DFT results

Task: estimate the DFT-r2SCAN result for AuRhCu<sub>2</sub> (space group P4/mmm).
Answer: density of states within about 0.2 eV of the Fermi energy 0.732 states/eV per atom, average Fermi velocity 3.535 10⁵ m/s, ω<sub>p</sub> ∥ c 5.341 eV, mean ρ<sub>0</sub> × λ over crystal directions 9.562 10⁻¹⁶ Ω m², product of resistivity and electron mean free path in the ab plane 10.02 10⁻¹⁶ Ω m² and (ρλ)_c 8.768 10⁻¹⁶ Ω m²

Task: estimate the DFT-HSE06 result for Zr<sub>3</sub>Ti<sub>3</sub>CuSe<sub>2</sub> (space group P-62m).
Answer: density of states within about 0.2 eV of the Fermi energy 0.377 states/eV per atom

Q: What does DFT (LDA) give for CrNi<sub>3</sub>Zn<sub>2</sub> (space group P4/mmm)?
A: The density of states within about 0.2 eV of the Fermi energy is 0.688 states/eV per atom.

Q: What does DFT-PBEsol give for ScMnAsO (space group P4/nmm)?
A: The density of states within about 0.2 eV of the Fermi energy is 0.337 states/eV per atom, the electron spin polarization in an energy window around E<sub>F</sub> is -31.28 % and the maximum local spin moment is 1.674 Bohr magnetons.

Q: What does DFT (LDA) give for MgHg<sub>3</sub>O<sub>4</sub> (space group I4/mmm)?
A: The density of states within about 0.2 eV of the Fermi energy is 0.204 states/eV per atom.

Task: estimate the MS-PBEl result for V<sub>2</sub>CGe (space group P6<sub>3</sub>/mmc) (under +1.12% shear between [1-100] and [11-20]).
Answer: density of states within about 0.2 eV of the Fermi energy 0.589 states/eV per atom

Task: estimate the rVV10+SOC result for V<sub>2</sub>PtS<sub>2</sub>Se<sub>4</sub> (space group P3m1).
Answer: density of states within about 0.2 eV of the Fermi energy 0.491 states/eV per atom, maximum local spin moment 1.266 Bohr magnetons and highest atom-resolved orbital moment m<sub>L</sub> in absolute value 0.029 Bohr magnetons

Q: What does DFT-r2SCAN give for Sr<sub>2</sub>PtAl (space group R3m) (uniaxially strained by -2% along [11-20])?
A: The density of states within about 0.2 eV of the Fermi energy is 0.765 states/eV per atom, the average Fermi velocity is 4.477 10⁵ m/s, the E<sub>strain</sub> is 0.520 meV/atom and the uniaxial stress (+ tensile, − compressive) is -0.262 GPa.

Q: What does LDA (VWN) give for Ba2SnNbO6 (space group Fm-3m) (on the lattice of Ba2SnBiO6)?
A: The density of states within about 0.2 eV of the Fermi energy is 0.190 states/eV per atom.

Task: estimate the DFT-r2SCAN result for CaGa<sub>3</sub>Al (space group I4mm) (under 8 GPa pressure).
Answer: density of states within about 0.2 eV of the Fermi energy 0.167 states/eV per atom

Task: estimate the optB88-vdW result for MgLa<sub>3</sub>Y<sub>2</sub> (space group P4/mmm) (+1.5% axial strain along [110] at fixed cross-section).
Answer: density of states within about 0.2 eV of the Fermi energy 1.480 states/eV per atom, E<sub>strain</sub> 1.258 meV/atom and uniaxial stress (+ tensile, − compressive) 0.791 GPa

Q: What does r2SCAN+rVV10 give for CdTi (space group P-6m2)?
A: The density of states within about 0.2 eV of the Fermi energy is 0.685 states/eV per atom.

Q: What does DFT-PBEsol give for TiRhCu<sub>2</sub> (space group I4/mmm)?
A: The density of states within about 0.2 eV of the Fermi energy is 0.412 states/eV per atom, the average Fermi velocity is 3.918 10⁵ m/s, the arithmetic mean of the Voigt and Reuss shear moduli is 68.53 GPa, the isotropic Young's modulus in the Voigt–Reuss–Hill (VRH) scheme is 183.9 GPa, the elastic stiffness coefficient c<sub>11</sub> is 262.6 GPa and the elastic stiffness coefficient c<sub>12</sub> is 189.0 GPa.

Q: What does DFT-r2SCAN give for Y<sub>2</sub>AuPd (space group Fm-3m)?
A: The density of states within about 0.2 eV of the Fermi energy is 0.643 states/eV per atom, the average Fermi velocity is 6.101 10⁵ m/s, the intraband plasma frequency ω<sub>p</sub> (isotropic average) is 6.092 eV and the mean ρ<sub>0</sub> × λ over crystal directions is 9.344 10⁻¹⁶ Ω m².

Q: What does rSCAN give for NbAl (space group P2<sub>1</sub>3)?
A: The density of states within about 0.2 eV of the Fermi energy is 0.778 states/eV per atom.

Q: What does AM05 give for TaIr<sub>2</sub>In (space group Fm-3m)?
A: The density of states within about 0.2 eV of the Fermi energy is 1.248 states/eV per atom and the average Fermi velocity is 2.476 10⁵ m/s.